Calculated properties

[PBEsol on HSE06 geometries] bixbyite In2O3 (space group Ia-3), Cu on In's site, charge -1, spin 1/2, on the In site with 6 O at a mean 2.19 Å, about C2 symmetry, nucleus: In with 6 O at 2.11 to 2.22 Å, 3.4 Å from the atom with the most spin, mean of 2 alike: quadrupolar coupling constant CQ of ¹¹⁵In = 140 MHz, net unpaired spin inside the atomic Voronoi polyhedron = -0.001 electrons
[PBEsol on HSE06 geometries] IGZO (space group P2/m, monoclinic), Hf_In-Oᵢ, Ga and Zn ordered in rows, charge 0, spin 1/2, on the In site with 6 O at a mean 2.19 Å, about Cs symmetry, nucleus: In with 6 O at 2.13 to 2.28 Å, 3.04 Å from the atom with the most spin, mean of 2 alike (remark: this charge is never the stable one): quadrupolar coupling constant CQ of ¹¹⁵In = -183 MHz, net unpaired spin inside the atomic Voronoi polyhedron = 0.000 electrons